Calculations on a surface Co atom (bonded to 9 Co, and to O of the adsorbate; 0.1 Å above the adsorbate-free surface's top heavy atom; one of 9 alike) beside reacted O3 (split into 3 × O (on Co)) on bare (0001)-oriented cobalt surface (coverage 1.19 per nm²) with r2SCAN ΔSCF on r2SCAN+rVV10 geometries (remark: other products may be lower; about the mean of a spin-split line) yield a Co 2p3/2 relative binding energy (substrate line set to zero) of 0.07 eV, an initial-state component of the Co 2p3/2 binding energy shift with respect to the substrate line of 0.05 eV and a Co 2p3/2 core-level shift from the substrate line (final-state part only) of 0.02 eV.